Simulation summary

When MoAu₈ intermetallic (I4/mmm) is calculated with vdW-DF-cx, the electronic density of states near the Fermi level (within about 0.2 eV) is 0.664 states/eV per atom, the spin polarisation in the vicinity of the Fermi level is 3.75 % and the maximum atom-resolved spin moment is 2.059 μ_B.